DFT results

monoclinic HfO2 in P2_1/c, Se(O), on the O site with 3 Hf neighbours at a mean 2.08 Å, net spin 0 μB at charge +2 and 1 μB at charge +1
functional: DD-r2SCAN
remark: it has rearranged away from the named sites; a lower electronic state was found; one charge is never the lowest (negative U); from an extrapolated curve; such barriers missed their lab check, and real ones can be far lower
classical barrier to electron trapping by the defect in charge state +2, from configuration-coordinate curves: 0.43 eV